Simulation summary

With r²SCAN+rVV10, we obtain for wurtzite AlN containing 25 at.% scandium relative to total cations ((0001) film at -2% biaxial strain, one quasi-random Al36Sc12N48 cell) an effective number of nearest neighbors of Al of 4.0, an average bond length of Al of 1.886 Å, an effective number of nearest neighbors of Sc of 4.0, an average bond length of Sc of 2.054 Å, an effective number of nearest neighbors of N of 3.8 and an average bond length of N of 1.914 Å.

Calculations on B-doped layered hexagonal AlN (4.17% of cation sites, layers held flat) (clamped to the wurtzite phase's (0001) plane at +3% biaxial strain, one quasi-random Al46B2N48 cell) with r²SCAN+rVV10 yield an effective number of nearest neighbors of Al of 4.1, an average bond length of Al of 1.890 Å, an effective number of nearest neighbors of B of 3.0, an average bond length of B of 1.547 Å, an effective number of nearest neighbors of N of 3.8 and an average bond length of N of 1.853 Å.